Within CCSD(T)//ωB97X-D3(BJ), the dipolar dissociation (DD) channel e⁻ + SO₂ → O⁻ + [SO]⁺ + e⁻ (gas phase) (remark: not checked against measurements) is found to have a thermochemical threshold at 0 K of 14.38 eV.

Within r2SCAN-D4//ωB97X-D3(BJ), dissociative electron attachment to gas-phase In(OAc) giving OAc⁻ and In (remark: not checked against measurements) is found to have a thermochemical threshold at 0 K of 1.23 eV.

a single Mo atom adsorbed on the Ru(0001) surface at 1/4 ML S coverage was studied in transition-state theory on PBEsol (remark: not checked against measurements; the added element's arrangement is assumed; the prefactor is assumed, and may be tenfold off), where its hopping rate per path in the easiest direction at 25 °C equals 0.0077 s⁻¹, its hopping rate per path in the easiest direction at 100 °C equals 9.5 s⁻¹, its hopping rate per path in the easiest direction at 250 °C equals 35000 s⁻¹ and its hopping rate per path in the easiest direction at 400 °C equals 3.5e+06 s⁻¹.

The recoil ejection of SiF from the surface of HF/Si(100) at a coverage of 0.8 HF per nm² (starting from the clean p(2×2) buckled-dimer surface) (T = 0 K, supercell area 1.18 nm², outward normal recoil of the whole SiF species, with its Si atom 1.49 Å deeper than the topmost atom and 3 Si–Si bonds to the surface) was studied in r2SCAN+rVV10 on r2SCAN geometries (remark: the same calculation in r2SCAN missed its lab check on differences between elements' cohesive energies), where its energy required to fully detach neutral SiF without re-optimisation of either fragment equals 6.36 eV.

Within HSE06 on r2SCAN geometries, an In atom (bonded to 5 O; to 6 O without the defect; 2.45 Å from the defect) at an O vacancy (charge +2; the missing O was bonded to 4 In; nearest metals In at 2.0 Å, In at 2.3 Å, In at 2.4 Å, In at 2.4 Å and Ga at 3.3 Å) in amorphous In-Ga-Zn-O (In:Ga:Zn = 3:1:2) (remark: such values missed their lab check, which had only other elements; a learned potential made the glass; includes a lasting rearrangement of the glass) is found to have a nuclear quadrupole interaction constant C_Q(¹¹⁵In) of 187 MHz.

Within HSE, oxygen vacancy in amorphous In–Ga–Zn–O (In:Ga:Zn = 4:2:3) (168-atom supercell, sample 1, E_F at the CBM, referenced to ½O₂) (remark: a learned potential made the glass; not checked against measurements) is found to have a lowest defect formation energy over all sites, charge state 0 of 2.70 eV.

Within r2SCAN+rVV10 on rev-vdW-DF2 geometries, an ordered monolayer of the phosphonic acid C10H6F17O3P (R-PO(OH)2 → RPO3H* + ½ H2, R = 1H,1H,2H,2H-perfluorodecyl) on bare Cu(100) (3.16 molecules per nm², 1 per cell) (remark: not checked against measurements) is found to have a SAM formation energy per molecule vs the unfunctionalized surface and gas-phase precursor (negative if exothermic) of -2.62 eV and a work function Φ of the uncoated substrate of 4.66 eV.

Within r²SCAN, a defect pair of a substitutional Al impurity at the Si site and a substitutional C impurity at the Si site in α-quartz SiO₂ (space group P3₂21, no. 154) (charge -1, C1 symmetry, local vibrational mode: the 3rd highest of 5, in a phonon gap) (remark: its lab check passed, but had no case like this) is found to have a ¹²C→¹³C isotope shift of the harmonic frequency for the defect's C atom of -13.2 cm⁻¹.

One CH4 molecule in organosilicate glass (SiCOH) with 25% of its bridges as Si-CH₂-Si (Si₃₂C₁₆O₄₈H₃₂ model) (lowest-energy site in one cell, centered 2.69 Å from the nearest atom of the pristine glass, shortest H–H contact 2.36 Å) was studied in r2SCAN+rVV10 (remark: not checked against measurements; the glass is a bond-switching model), where its E(host + dissolved gas) − E(host) − E(free gas) equals -0.35 eV and its zero-point correction to the dissolution energy equals 0.04 eV.

Mg/Ti co-doped zinc-blende GaN (8.33% Mg and 8.33% Ti, as fractions of cation sites) (σ = 0, single SQS configuration, Ga₄₀Mg₄Ti₄N₄₈) was studied in GGA-PBEsol (remark: the same calculation in HSE06 missed its lab check), where its calculated bandgap energy (counting any defect levels) equals 1.76 eV.

Within rev-vdW-DF2, CoCp(CO)2 adsorbed on Si-terminated CoSi2(111) is found to have a shortest Co–Si bond length between adsorbate and surface of 2.36 angstrom, a shortest Co(adsorbate)–Co(surface) bond length of 2.67 angstrom, a shortest C–Co bond length between adsorbate and surface of 1.84 angstrom, a longest Co-C bond length in the adsorbate of 2.15 angstrom, a maximum C-C bond length within the adsorbate of 1.45 angstrom and a longest C-O bond length in the adsorbate of 1.19 angstrom.

aluminum-doped wurtzite Zn₀.₆₇Mg₀.₃₃O (12.5% of the cation sites) with 6.25% compensating cation vacancies (σ = 0, single SQS configuration, Zn₂₃Mg₁₆Al₆O₄₈) was studied in HSE (remark: this method missed its lab check), where its calculated bandgap energy (counting any defect levels) equals 3.12 eV.

Within r2SCAN with HSE06 band edges + a polaron self-interaction correction, a substitutional Zr impurity at the Dy site in cubic Dy₂O₃ (substitutional site 8a, coordination number 6 with O ligands, mean bond length at the site 2.28 Å) (remark: less sure for a partly filled d or f shell; the host's gap may be too narrow; this method missed its lab check) is found to have a (+/0) charge transition level above the VBM of 4.50 eV and a donor ionization energy (+/0) of 0.95 eV.

Within PBEsol Born charges, the cell's unreacted O-H bonds (1, held in place) around the step O-H* + MoO2Cl2 → O-MoO2Cl* + HCl on Ge(100)-(2×1), with one OH and one H on each dimer, and every OH on the same side of the row (1.3 nm² cell) (remark: not checked against measurements; rough, from few k-points) is found to have a total integrated IR intensity of their stretching bands before the step (out-of-plane polarization) of 13 km/mol.

Within ωB97M-V//ωB97X-D3(BJ), the gas-phase ligand-exchange reaction WOCl₄ + Al(CH₃)₃ → WO(CH₃)Cl₃ + Al(CH₃)₂Cl is found to have a κ_Eckart (highest TS, 100 °C) of 1, a κ_Eckart (highest TS, 200 °C) of 1, a κ_Eckart (highest TS, 300 °C) of 1 and a κ_Eckart (highest TS, 400 °C) of 1.

Within ωB97M-V//ωB97X-D3(BJ), the gas-phase dissociative electron attachment e⁻ + Rh(SiH3)(CO)4 → Rh(CO)4⁻ + SiH3 (remark: not checked against measurements; far from the other functionals) is found to have a thermochemical threshold at 0 K of 0.19 eV.

The interstitial-type Frank partial dislocation in BP (space group F-43m, no. 216) (Burgers vector 1/3⟨111⟩, line along ⟨110⟩, fault plane (111), core structure: 5/7 ring, with every atom fourfold, dipole array with cores 16 Å apart) was studied in r²SCAN (remark: the same calculation in HSE06 missed its lab check; the cell has little or no gap, so it may not be converged; bands overlap or are partly filled), where its HOMO position above bulk E_v, both cores considered, bulk bandgap 1.42 eV equals 0.51 eV and its lowest unoccupied state above the bulk valence band maximum, over both dislocation cores, for a bulk band gap of 1.42 eV equals 0.51 eV.

Within r2SCAN ΔSCF on r2SCAN+rVV10 geometries, an S atom (in C2H5S; bonded to C, and to 3 Co of the surface) of reacted EtSH (split into C2H5S (on Co) and H (on Co)) on bare (0001)-oriented cobalt surface (surface coverage 1.19 nm⁻²) (remark: its lab check passed, but had no case like this; other products may be lower) is found to have a S 2p3/2 binding energy (referenced to the Fermi level, calibrated to one measured line) of 162.17 eV.

Within HSE06 + transition-state theory with a kT/h prefactor, regular bond between two silicon atoms near the Si(001)/Si₄O₅N₂ interface (0.1 Å into the amorphous Si4O5N2 from interface 2, total charge +1, reaction: Si-H-Si → Si-Si + H on a nearby anion) (remark: one path at one site in one model; an end point may not be fully relaxed; more than one step, with one saddle converged; the products have a lower arrangement; not checked against measurements) is found to have a log10(k_reverse [s⁻¹]) at 125 °C, incl. ZPE of 2.6 and a log10(k_reverse [s⁻¹]) at 400 °C, incl. ZPE of 7.0.

a free-standing (211) film of 2 cation layers cut from antipolar orthorhombic (Pbca) ZrO2 (indexed on a 10.1 × 5.3 × 5.1 Å cell, bare) was studied in one-shot HSE06 on r2SCAN+rVV10 orbitals and geometries (remark: not checked against measurements; it may have no barrier to the lower form; only metastable), where its specific surface energy (mean of both faces) equals 1.15 J m-2 and its energy above the bulk monoclinic (P21/c) polymorph equals 867.7 meV per cation.

Within scalar-relativistic ωB97M-V, an isolated pair of neutral F and Sc atoms (lowest electronic state found, head-on collision, by centre-of-mass energy) (remark: not checked against measurements) is found to have an internuclear separation at closest approach for E = 1 eV of 1.313 angstrom, an internuclear separation at closest approach for E = 3 eV of 1.270 angstrom, an internuclear separation at closest approach for E = 10 eV of 1.163 angstrom, an internuclear separation at closest approach for E = 30 eV of 0.990 angstrom, an internuclear separation at closest approach for E = 100 eV of 0.760 angstrom and an internuclear separation at closest approach for E = 300 eV of 0.573 angstrom.

Within HISS, a defect pair of a substitutional Si impurity at the Ga site and an As vacancy in zinc-blende GaAs (N↑ − N↓ equivalent to 1 μB at q = +1 and 0 μB at q = 0) (remark: one charge is never the lowest (negative U); such barriers missed their lab check, and real ones can be far lower) is found to have a Marcus-theory energy barrier to electron capture, initial charge +1 of 0.49 eV and a hole capture barrier from Marcus theory (initial charge state 0) of 0.02 eV.

the gas-phase reaction TeMe(NMe2) → TeMe + NMe2 was studied in CCSD(T)//PBE0-D3(BJ) (remark: not checked against measurements; spin-orbit coupling is treated only roughly), where its BDE_298 equals 176.1 kJ/mol.

Zr5CuBi3 (space group P63/mcm) (r2SCAN structure) was studied in HSE, where its v_F (Fermi-surface average) equals 4.57 ×10⁵ m/s.